DFT results

r²SCAN molecular dynamics predicts that one impact of a neutral 50 eV Ar atom on Si(111) surface terminated by one H per top-layer Si, after replacement of 5.2 per nm² of the H by F (0° incidence (along the normal), aimed 0.1 Å from the top Si atom, passing an H 1.5 Å above the top at 0.10 Å and an Si at the top at 0.10 Å, slab temperature 0 K, depths from the uppermost host atom, positive into the slab) (remark: one trajectory, not a mean) has an instantaneous separation r between the projectile and its nearest neighbour at 0.8 fs of 2.95 Å, an instantaneous separation r between the projectile and its nearest neighbour at 5 fs of 2.31 Å, an instantaneous separation r between the projectile and its nearest neighbour at 9.2 fs of 1.72 Å, an instantaneous separation r between the projectile and its nearest neighbour at 13.4 fs of 1.31 Å, an instantaneous separation r between the projectile and its nearest neighbour at 16.7 fs of 1.12 Å and an instantaneous separation r between the projectile and its nearest neighbour at 18.2 fs of 1.22 Å.